hydroxylated m-HfO₂(1̄11) with 2.3 terminal and 2.3 bridging OH groups per nm², band of the symmetric Mo-O stretch of O bonded to Hf and Mo (one mode per cell) at the reacting site after the step O-H* + MoO2Cl2 → O-MoO2Cl* + HCl, 1.3 nm² per periodic cell; r²SCAN+rVV10 (remark: not checked against measurements; the product may have lower forms); absolute IR intensity A per cell (E-field perpendicular to the surface): 63 km/mol
α-quartz SiO₂(0001) + 7.0 HCl nm⁻² (added to the bare, siloxane-closed surface), recoil ejection of H from the surface, kick along the outward normal to the H atom and not to its ligands, which has 1 H-Cl bond to the surface or its ligands and lies 0.05 Å below the highest atom, 1.44 nm² cell at 0 K; HSE06 on r²SCAN geometries (remark: not checked against measurements); unrelaxed binding energy of H (cost of removal as a neutral atom, all atoms fixed): 4.60 eV
gas-phase reaction of IrH(CO)₃ with CH₄ giving the oxidative-addition product IrH₂(CH₃)(CO)₃; ωB97X-D3(BJ); product C-H distance for the bond that was broken: 2.55 Å; residual C···H Mayer bond order in the product after cleavage of that bond: 0.05; product Ir-C bond length (bond formed by the reaction): 2.15 Å; product Mayer bond order for the newly created Ir–C bond: 0.80; product Ir-H bond length (bond formed by the reaction): 1.61 Å; product Mayer bond order for the newly created Ir–H bond: 0.80
a-SiO₂-coated a-InGaZnO₄ (model structure 2), Zn atom (bonded to 4 O at 1.89 to 2.08 Å and 1 F at 2.18 Å; bonded to the added F; 6.6 Å into the amorphous InGaZnO4 from the interface) at Sn on Ga's site with added F (charge 0; 5.0 Å into the amorphous InGaZnO4 from the interface) in a stack; PBEsol ΔSCF on HSE06 geometries (remark: atoms' shifts narrowly missed their lab check; one small model of the interface); Zn 2p CLS vs. mean BE inside defect-free a-InGaZnO₄: -0.21 eV; Zn 2p binding energy shift due to initial-state effects, relative to the line averaged over the interior of the amorphous InGaZnO₄ before the defect is introduced: -0.23 eV; Zn 2p CLS, screening part (ref. mean line inside defect-free a-InGaZnO₄): 0.02 eV
HF-mediated Ge–O bond scission in the GeO model cluster Ge(OH)-OGeOH in water, plus 3 explicit H2O, etchant conc. 1 M, proceeding associatively; PBE0-D3(BJ)/SMD//B3LYP-D4 (remark: this method missed its lab check); G(reactant complex) − G(separated reactants) at 25 °C: 17.7 kJ mol⁻¹; relative Gibbs energy of intermediate 1 (adduct, 25 °C, separated reactants = 0): -31.6 kJ mol⁻¹; free energy of the second transition state (2 hydrogen transfers) with respect to the isolated reactants at 25 °C: -15.8 kJ mol⁻¹; Gibbs free energy change from the separated reactants to the second intermediate, an adduct, at 25 °C: -24.6 kJ mol⁻¹; ΔG‡ for H transfer via TS3 measured from the separated reactants at 25 °C: -23.7 kJ mol⁻¹; Gibbs energy ΔG at 25 °C of the third intermediate (an adduct) referenced to infinitely separated reactants: -22.4 kJ mol⁻¹
α-Al2O3 (space group R-3c), Pt migration by the interstitial mechanism, path: the lowest for long-range travel, charge +2; r2SCAN (remark: a change of spin could lower the barrier; a rival form or path lies close; not checked against measurements); migration volume (positive if pressure raises the barrier): 6.4 Å³
wurtzite GaN alloyed with Ca and Nb at 16.7% and 8.33% of the cation sites, respectively, unstressed, one Ga₃₆Ca₈Nb₄N₄₈ SQS, uniform polarity inversion across the flat-layer hexagonal state; HSE06 on r²SCAN+rVV10 geometries (remark: not checked against measurements); activation barrier for ferroelectric switching: 333.6 meV per formula unit
ordered In₀.₂₅Al₀.₇₅As (space group P4̄3m, no. 215), tantalum at an interstitial site, chemically ordered alloy; r²SCAN with HSE06 band edges (remark: a lower state may be missing); zero-phonon line energy E_ZPL for capture of a hole by the defect with charge +1: 1.10 eV; Franck-Condon shift dFC for capture of a hole by a center of charge +1: 0.18 eV; average phonon energy for hole capture in charge state +1: 30 meV; lower bound on the HR factor for hole capture at charge +1: 6.1; classical barrier for nonradiative hole capture in charge state +1: 1.16 eV; emission FWHM at 300 K for hole capture in charge state +1: 0.24 eV
amorphous In-Ga oxide (In:Ga = 3:1), O atom (bonded to 4 In; 2.42 Å from the defect) at an O vacancy (charge +2; the missing O was bonded to 4 In; nearest metals In at 2.2 Å, In at 2.4 Å, In at 2.7 Å, In at 2.7 Å and In at 3.3 Å); LAK on r²SCAN geometries (remark: such values missed their lab check; a learned potential made the glass; includes a lasting rearrangement of the glass); oxygen-17 quadrupolar coupling C_Q: -1.80 MHz
the reaction HCHO* → HCO* + H* on Rh(111) precovered with 3.0 PF3 per nm², 1.01 nm² cell; r²SCAN+rVV10//rev-vdW-DF2 (remark: not checked against measurements; the slab's lower magnetic state isn't used); ΔE_rxn (species adsorbed separately): -0.56 eV
the reaction SiI3OCH3* → CH3O* + SiI3* on Si-terminated ZrSi2(021) (axes c < a < b); optB88-vdW//rev-vdW-DF2 (remark: not checked against measurements); ΔE_rxn (species adsorbed separately): -1.36 eV
cubic BN, vacancy–silicon complex (Vac_N–Si_B), charge -1, spin 1/2, about C1 symmetry, nucleus: Si with 3 N at 1.89 to 1.97 Å and 3 B at 2.00 to 2.14 Å, part of the defect, 2.14 Å from the atom with the most spin; DD-PBE0 on HSE06 geometries (remark: the isotropic part lacks core polarization); isotropic part of the ²⁹Si hyperfine tensor: 41.6 MHz; axial component b of the ²⁹Si hyperfine tensor (A∥ = a + 2b): -30.4 MHz
dissociation of adsorbed HCOOH into COOH* and H* on Ru(101̄5) bearing 1.2 2,3-dimethyl-1,3-butadiene per nm², 1.69 nm² cell, dmbd: 2,3-dimethylbutadiene; RPBE//rev-vdW-DF2 (remark: the clean surface was searched harder than the layer; the clean surface's cell may differ in width; the clean surface's value is doubtful); difference in gas-referenced transition-state energy between the covered and clean surfaces (covered − clean): 0.27 eV
the reaction Ni(CH2CHCH2)2* → Ni(CH2CHCH2)(CH2CHCH)* + H* on Ni/Si-terminated NiSi(111) precovered with 2.6 N(CH3)2 per nm², 1.16 nm² cell; harmonic transition-state theory on optB88-vdW//rev-vdW-DF2 (remark: the same calculation in rev-vdW-DF2 missed its lab check on clean surfaces' barriers; the layer rearranges into a higher form than its reference, and a lower one may exist; any barrier to entering the layer is left out; may be too fast, as any rise to the separated fragments isn't counted); log10 of the probability of reaction per impinging gas molecule at 300 °C, provided the layer does not block it: 0.0
H interstitial in amorphous In-Sn-Zn-O (In:Sn:Zn = 1:1:1), charge 0, H coordinated to Zn at 1.57 Å, nearest-neighbour O of H at 2.34 Å; r2SCAN (remark: a learned potential made the glass); net atomic charge of H from Bader analysis: -0.23 e
amorphous In-Ga oxide (In:Ga = 1:5), Ga atom (neighbours O at 1.81, 1.83, 1.84 and 1.86 Å; nearest metal Ga at 3.01 Å; 2.16 Å from the defect) at interstitial H (charge +1; as a hydroxyl; nearest metals Ga at 2.2 Å, Ga at 2.5 Å, In at 2.6 Å, Ga at 2.8 Å and Ga at 3.0 Å); HSE06 ΔSCF on r²SCAN geometries (remark: not checked against measurements; a learned potential made the glass; without the cell's charged background, about 0.2 eV higher per unit of positive charge); Ga 2p BE shift vs. mean Ga BE of the defect-free film: 0.00 eV
RuCp2 adsorbed on β-Si3N4(0001) with 6.0 Si-H and 6.0 NH per nm², molecular adsorbate, areal density 0.67 nm⁻²; r²SCAN+rVV10 (remark: not checked against measurements); adsorption energy (negative if bound): -0.61 eV
amorphous Ga2O3, O atom (bonded to 3 Ga; 2.64 Å from the defect) at an O vacancy with one H 3.0 Å away (charge -1; as H on metal; the missing O was bonded to 3 Ga; the metals nearest to the vacant site are Ga at 1.0 Å, Ga at 1.8 Å, Ga at 2.5 Å, Ga at 3.0 Å and Ga at 3.2 Å); r2SCAN (remark: such values missed their lab check; a learned potential made the glass; metals trap two of the electrons; includes a lasting rearrangement of the glass); oxygen-17 quadrupolar coupling C_Q: 6.58 MHz; quadrupole asymmetry parameter η: 0.17
Hf₀.₅Zr₀.₅O₂/SiO₂ on a (001)-oriented silicon substrate, Zr atom (bonded to 6 O at 2.01 to 2.34 Å; 2.2 Å from the defect's centre; 3.1 Å into the amorphous Hf0.5Zr0.5O2 from the SiO2/Hf0.5Zr0.5O2 interface nearest the channel's lower face) at an O vacancy (charge 0; 0.9 Å into the amorphous Hf0.5Zr0.5O2 from the SiO2/Hf0.5Zr0.5O2 interface nearest the channel's lower face) in a stack; r²SCAN ΔSCF on HSE06 geometries (remark: atoms' shifts narrowly missed their lab check; one small model of the interface; a final state kept from drawing electrons into an empty level); Zr 3d CLS vs. mean BE inside defect-free a-Hf₀.₅Zr₀.₅O₂: -0.10 eV
reaction Ti(CH3)Cp2* → Ti(CH3)(Cp)* + (Cp)* on Si/Ti-terminated C54-TiSi2(131) (axes a < b < c); optB88-vdW//rev-vdW-DF2 (remark: this method puts whole depositions too far uphill; an adsorbate's ring lies on the surface, and has nearly left its metal); ΔE_rxn (species adsorbed separately): -1.46 eV
pristine rutile SnO₂(110), etch step *SnF + HF(g) → *SnF-F + H (on 1 O) (HF splitting its H-F bond; once the site has reacted with 1 HF), A_cell = 1.29 nm²; r²SCAN+rVV10 (remark: not checked against measurements; sensitive to the slab's thickness); ΔE_ads prior to reaction (< 0 when bound): -1.20 eV; reaction energy from separated reactants to product: -0.55 eV
zinc blende AlN with Mg on 25% of the cation sites and Ge on 25% of the cation sites, stress-free, one quasi-random Al24Mg12Ge12N48 cell; HSE06 on r²SCAN+rVV10 geometries (remark: this method missed its lab check); computed bandgap (counting any defect levels): 3.12 eV
tetragonal (P4mm) BaTiO₃(001) sandwiched between short-circuited Pt(001) electrodes, 17 cation planes thick, ending in TiO2, fcc Pt strained to fit the film, abrupt single-domain model, with Hf in place of all the outermost cations at its top interface, polarized toward the top interface, reached by spontaneous reversal from the opposite polarity; RPBE on r²SCAN+rVV10 geometries (remark: the same calculation in HSE06 missed its lab check); electron injection barrier at the electrode from which the polarization points away: 0.31 eV; Φn (P pointing toward the interface): 0.42 eV; Φp (P pointing away from the interface): 1.61 eV; EF − EV at the interface that the polarisation points towards: 1.49 eV
amorphous In-Ga-Zn-O (In:Ga:Zn = 1:3:6), metal with a share of the trapped electrons at an O vacancy holding one H (charge -1; with two electrons trapped on metals); HSE06 ΔSCF on r²SCAN geometries (remark: not checked against measurements; a learned potential made the glass; without the cell's charged background, about 0.2 eV higher per unit of positive charge; some sites may ionize in a larger cell; some sites aren't minima in HSE06; some sites include a lasting rearrangement of the glass; most sites are probably less stable than at charge +1); mean shift in Ga 2p core-electron binding energy (ΔCEBE) across 23 sites where the atom is gallium, measured from that element's average in the defect-free film: -0.61 eV; Ga 2p binding energy minus its mean value in the defect-free film (minimum over 23 Ga sites): -1.11 eV; Ga 2p core-level binding energy shift relative to the Ga average in the defect-free film (maximum over 23 sites where the atom is Ga): -0.18 eV